Calculated properties

Compound  Space group  Case  Method  Remark  Result
BaFe2P2O8  R-3  Ge substituting for P, 1 in 8  vdW-DF-cx  -  net spin moment of the cell 33 μB; largest spin moment on one atom 3.630 μB
Ca₃NaO₆Ru  R3̄c, No. 167  manganese atom occupying a ruthenium lattice site (Mn_Ru), 1 in every 4 substituted  DFT-PBEsol  not the ground state  net spin moment of the cell 11 μB; largest spin moment on one atom 2.414 μB
CrCsTe₂  R3̄m, No. 166  neutral tellurium vacancy (V_Te), cell size N_atoms = 28  DFT-PBEsol  -  net spin moment of the cell 23 μB; largest spin moment on one atom 3.458 μB
Ga3Al3N5P  Pm  neutral Ga vacancy (site 2 of 3), 24-atom cell  PBEsol+SOC  -  net spin moment of the cell 0.984 μB; largest spin moment on one atom 0.335 μB; largest orbital moment on one atom, in size 0.000 μB
HgMgS₃Zn  C2, No. 5  gold atom occupying a mercury lattice site (Au_Hg), 1 in every 5 substituted  DFT-r2SCAN  -  net spin moment of the cell 1 μB; largest spin moment on one atom 0.285 μB
F₃MoNa₃O₃  R3, No. 146  neutral fluorine vacancy (V_F), cell size N_atoms = 30  DFT-PBEsol  -  net spin moment of the cell 1 μB
Al₂As₇Ga₄In  R3m, No. 160  neutral aluminum antisite on the arsenic site (Al_As) (site 5 of 7), cell size N_atoms = 42  PBEsol+D3  doubtful: the moment doesn't fit the electron count, so bands are partly filled on this k-mesh  net spin moment of the cell 0.932 μB; largest spin moment on one atom 0.070 μB
CCs₂O₃  P2₁/c, No. 14  neutral cesium vacancy (V_Cs) (12-fold site), cell size N_atoms = 24  DFT-PBEsol  doubtful  net spin moment of the cell 1 μB
Hf₂S  P6₃/mmc, No. 194  cobalt atom occupying a hafnium lattice site (Co_Hf), 1 in every 16 substituted  HSE12s  -  net spin moment of the cell 2.139 μB; largest spin moment on one atom 2.538 μB
AlGaInSb₃  P3m1, No. 156  silicon atom occupying an aluminum lattice site (Si_Al) (site 2 of 2), 25% Si doping  DFT (LDA)  doubtful  net spin moment of the cell 0.129 μB; largest spin moment on one atom 0.076 μB
ZnWO4  P2/c  Si substituting for Zn, 1 in 4  PBEsol+SOC  doubtful: the moment doesn't fit the electron count, so bands are partly filled on this k-mesh  net spin moment of the cell 1.727 μB; largest spin moment on one atom 0.567 μB; largest orbital moment on one atom, in size 0.058 μB
wurtz-stannite Ag₂CdGeS₄  -  molybdenum atom occupying a silver lattice site (Mo_Ag), 1 in every 8 substituted  r2SCAN+D3(BJ)  -  net spin moment of the cell 1 μB; largest spin moment on one atom 0.566 μB
B1 GaN  -  silver atom occupying a gallium lattice site (Ag_Ga), 1 in every 16 substituted  GAM  doubtful: the moment doesn't fit the electron count, so bands are partly filled on this k-mesh  net spin moment of the cell 1.553 μB; largest spin moment on one atom 0.252 μB
O₄Pb₃  Pbam, No. 55  niobium atom occupying a lead lattice site (Nb_Pb) (site 1 of 2), 1 in every 12 substituted  DFT-r2SCAN  doubtful  net spin moment of the cell 0.500 μB; largest spin moment on one atom 0.107 μB
GeCu2O4  C2/c  S substituting for O, 1 in 16  DFT (LDA)  -  net spin moment of the cell 0.000 μB; largest spin moment on one atom 0.000 μB
YNbO4  P2/c  neutral Nb interstitial, 24-atom cell  DFT (LDA)  doubtful  net spin moment of the cell 0.413 μB; largest spin moment on one atom 0.147 μB